DFT results

crystal	case	method	remark	quadrupole coupling C_Q of ¹⁷O [MHz]	field-gradient asymmetry η
amorphous InGaZnO4	O atom (bonded to 1 Ga and 3 Zn; 3.55 Å from the defect) at an O vacancy (charge 0; the missing O was bonded to 1 In, 1 Ga and 1 Zn; nearest metals In at 1.6 Å, Ga at 1.6 Å, Zn at 2.7 Å, Zn at 3.1 Å and Ga at 3.4 Å)	r2SCAN	such values missed their lab check; a learned potential made the glass	1.61	0.62